formula  system  method  remark  energy of the crystal that it was cut from relative to the bulk α (corundum, R-3c) phase [meV per cation]
a free-standing (010) film of 5 cation layers cut from θ (C2/m) Al2O3  indexed on a 11.8 × 2.9 × 5.6 Å cell, bare  LDA on r²SCAN+rVV10 geometries  not checked against measurements  127.8